First-principles data

With r2SCAN meta-GGA, we obtain for neutral V_F (site 3 of 3) in MgCoF5 [C2/c, no. 15] (28-atom cell, from the pure elements) (remark: not the ground state) a defect formation energy of 2.85 eV.
Calculations on a neutral Ti vacancy (site 2 of 2) in HfTi2VSi8 [P1] (36-atom cell, from the pure elements) with r2SCAN meta-GGA yield a defect formation energy of 2.41 eV.
With PBEsol+D3, we obtain for neutral V_O in LaOH [F-43m, no. 216] (24-atom cell, from the pure elements) (remark: doubtful: it includes the strain energy of another functional's geometry) a defect formation energy of 6.58 eV.
Calculations on a neutral Zr-on-Cu antisite in MgZr4Cu [P4/mmm] (24-atom cell, from the pure elements) with WC (remark: doubtful: it includes the strain energy of another functional's geometry) yield a defect formation energy of 1.46 eV.
With r²SCAN+rVV10, we obtain for neutral C_i in Mg4SnSb [P4/mmm, no. 123] (48-atom cell, from the pure elements) (remark: doubtful: it includes the strain energy of another functional's geometry) a defect formation energy of 0.76 eV.
With DFT (PBEsol), we obtain for a neutral Ga-on-Ni antisite in ScNiGa5 [P4/mmm] (28-atom cell, from the pure elements) a defect formation energy of 2.54 eV.
Calculations on neutral V_Al (site 2 of 2) in CaMg2Al2N4 [Cm, no. 8] (27-atom cell, from the pure elements) with DFT (PBEsol) yield a defect formation energy of 8.55 eV.
With HSE06 hybrid DFT, we obtain for a neutral Cd vacancy (site 2 of 4) in Cd4Hg2Se5Te [Cm] (36-atom cell, from the pure elements) (remark: doubtful: it includes the strain energy of another functional's geometry) a defect formation energy of 3.96 eV.
With rVV10, we obtain for a neutral Se interstitial in La2SeF2Cl2 [R-3m] (28-atom cell, from the pure elements) a defect formation energy of 2.04 eV.
With r2SCAN meta-GGA, we obtain for neutral Ni_Rh (site 2 of 3) in Rh3NiAl6 [P3m1, no. 156] (30-atom cell, from the pure elements) a defect formation energy of 0.65 eV.
Calculations on neutral V_In (site 4 of 6) in In6GaAlN8 [Pm, no. 6] (32-atom cell, from the pure elements) with HSE06 hybrid DFT (remark: doubtful: it includes the strain energy of another functional's geometry) yield a defect formation energy of 6.26 eV.
With DFT (PBEsol), we obtain for a neutral Co-on-V antisite in VMnFeCo [F-43m] (32-atom cell, from the pure elements) (remark: doubtful) a defect formation energy of 0.52 eV.
With MACE-MPA-0 (machine-learned potential), we obtain for neutral Sc_Sn in MgSc2Sn [P4/mmm, no. 123] (32-atom cell, from the pure elements) a defect formation energy of 2.32 eV.
Calculations on neutral Ta_i in MoTaS2Se2 [P-6m2, no. 187] (24-atom cell, from the pure elements) with PET-OMAD-S (machine-learned potential) (remark: doubtful: it includes the strain energy of another functional's geometry) yield a defect formation energy of 0.64 eV.
Calculations on a neutral V vacancy in Au3VSe4 [P-43m] (32-atom cell, from the pure elements) with SevenNet-l3i5 (machine-learned potential) yield a defect formation energy of 2.79 eV.
With r²SCAN+D3(BJ)-ATM, we obtain for neutral C_Ge in Sn2Si4C5Ge [P2, no. 3] (48-atom cell, from the pure elements) a defect formation energy of -1.98 eV.
With r2SCAN meta-GGA, we obtain for neutral V_Mg (next to 1 S and 3 Te) in Mg2Zn5STe6 [R3m, no. 160] (42-atom cell, from the pure elements) a defect formation energy of 4.00 eV.
Calculations on neutral V_K in K2MgCoH6 [P-3, no. 147] (30-atom cell, from the pure elements) with HSE06 hybrid DFT (remark: doubtful: it includes the strain energy of another functional's geometry) yield a defect formation energy of -0.04 eV.
With MACE-MPA-0 (machine-learned potential), we obtain for neutral Pd_Ta in Ta3Pd [Pm-3n, no. 223] (32-atom cell, Pd-rich) a defect formation energy of -0.39 eV.
With SCAN+rVV10, we obtain for neutral V_Te (site 5 of 7) in HfZr3SeTe7 [Pm, no. 6] (24-atom cell, from the pure elements) (remark: doubtful: it includes the strain energy of another functional's geometry) a defect formation energy of 3.15 eV.
Calculations on neutral In_Pd in Ti2Pd2Au2InAl [P-4m2, no. 115] (32-atom cell, from the pure elements) with BEEF-vdW (remark: doubtful: it includes the strain energy of another functional's geometry) yield a defect formation energy of 2.05 eV.
Calculations on neutral V_Y in MgY2Pd3Al4 [P-4m2, no. 115] (40-atom cell, from the pure elements) with r2SCAN meta-GGA yield a defect formation energy of 3.78 eV.
Calculations on neutral V_Cs (next to 6 H) in Cs3H2F [P-3m1, no. 164] (24-atom cell, from the pure elements) with HSE06 hybrid DFT (remark: doubtful: it includes the strain energy of another functional's geometry) yield a defect formation energy of 3.33 eV.
With DFT (PBEsol), we obtain for neutral Zn_i in SrZn3Ga [I4mm, no. 107] (25-atom cell, from the pure elements) a defect formation energy of 1.23 eV.